First-principles data

Q: What does PBEsol on r2SCAN+rVV10 geometries give for a shorted capacitor of polar (Pca21) Hf0.5Zr0.5O2 (001) between Mo(110) electrodes (8 cation planes thick, ordered alloy, bcc Mo strained to fit the film, abrupt single-domain model, polarization counted from cubic fluorite, with 1/6 O added for each outermost cation at its top interface, polarized away from the top interface) (remark: not checked against measurements; includes any change in the interface's reconstruction)?
A: The energy of the oxidized interface relative to the stoichiometric one (uncorrected, referenced to O$_{2}$ at 0 K) is -3.92 eV per O added.

Q: What does r2SCAN+rVV10 give for a polar Pca2_1 Hf$_{0.5}$Zr$_{0.5}$O$_{2}$(001) slab between the Ti faces of two TiN(111) electrodes shorted together (8 cation planes across the film, ordered alloy, misfit taken up by straining the rock-salt TiN, abrupt single-domain approximation, P measured from cubic fluorite, 1/6 O inserted per terminal cation at the top interface, upward polarization) (remark: not checked against measurements; the reference film became distorted at an interface; includes any change in the interface's reconstruction)?
A: The energy of the oxidized interface relative to the stoichiometric one (uncorrected, referenced to O$_{2}$ at 0 K) is -5.56 eV per O added.

Task: estimate the RPBE on r2SCAN+rVV10 geometries result for a shorted capacitor of polar (Pca21) Hf0.5Zr0.5O2 (001) between W(110) electrodes (8 cation planes thick, ordered alloy, bcc W strained to fit the film, abrupt single-domain model, polarization counted from cubic fluorite, with 1 O added for each outermost cation at its top interface, polarized toward the top interface) (remark: not checked against measurements; includes any change in the interface's reconstruction).
Answer: energy of the oxidized interface relative to the stoichiometric one (uncorrected, referenced to O$_{2}$ at 0 K) -3.20 eV per O added